Computed values

| Formula | Space group | Case | expt. | Functional | Result |
|---|---|---|---|---|---|
| orthorhombic lead zirconate titanate 50/50 (010) surface | Amm2, #38 | d_slab = 12.0 Å | - | GGA-PBE | IP 5.30 eV |
| monoclinic RuNiGe2 | P21/m, #11 | - | - | PET-OMat-S (machine-learned potential) | GH 56.57 GPa; isotropic Young's modulus in the Voigt–Reuss–Hill (VRH) scheme 150.6 GPa; Hill-averaged Poisson ratio 0.331; longitudinal sound speed in the polycrystalline material 5.052 km s⁻¹; polycrystalline transverse sound velocity 2.542 km s⁻¹; Debye temperature derived from elastic moduli 348.3 K |
| magnesium monoxide (001) surface | - | d_slab = 4.2 Å | MgO (Fm-3m): ionisation energy = 6.7 eV (MIES) | HSE06@PBE | IP 6.53 eV |
| orthorhombic WMoSTe3 | Pmn21, #31 | - | - | PET-OMAD-S+D3(BJ) (machine-learned potential) | GH 44.95 GPa; isotropic Young's modulus in the Voigt–Reuss–Hill (VRH) scheme 110.6 GPa; maximum zone-centre phonon frequency ω_max of the modelled cell 391.9 1/cm; Hill-averaged Poisson ratio 0.230 |